First-principles data

formula & symmetry & method & wire-grid extinction ratio at 193 nm [dB] & wire-grid transmittance at 193 nm [%] \\
\hline
hexagonal GaPrZn & P6$_{3}$/mmc, No. 194 & Meep, on r2SCAN & 13.1 & 29 \\
orthorhombic CaO$_{3}$Ti & - & Meep, on r2SCAN with the gap of HSE06 & 22.9 & 27 \\